Q: What does r²SCAN+rVV10 give for the yttrium platinum titanium telluride YPtTiTe5 (P-3m1) (remark: the magnetic order is undecided)?
A: The max. atomic moment is 0.20 μB, the magnetisation μ_0M is 0.00 T, the abs(P(E_F)) is 17 % and the E(lowest non-FM order) − E(FM) is 0.0 meV per magnetic atom.

Q: What does r²SCAN+U give for the cesium copper cobalt fluoride CsCuCoF6 (C2/c)?
A: The max. atomic moment is 3.05 μB, the magnetisation μ_0M is 0.00 T and the E(lowest non-FM order) − E(FM) is -33 meV per magnetic atom.

Q: What does PBEsol give for intermetallic YMgCo2 (Pmma) (remark: the magnetic order is undecided)?
A: The max. atomic moment is 1.37 μB, the magnetisation μ_0M is 0.37 T, the abs(P(E_F)) is 38 % and the E(lowest non-FM order) − E(FM) is 2 meV per magnetic atom.

Q: What does r2SCAN give for intermetallic MoCrRh5Pt (Amm2)?
A: The max. atomic moment is 2.75 μB, the magnetisation μ_0M is 0.00 T, the abs(P(E_F)) is 0.00 % and the E(lowest non-FM order) − E(FM) is -40 meV per magnetic atom.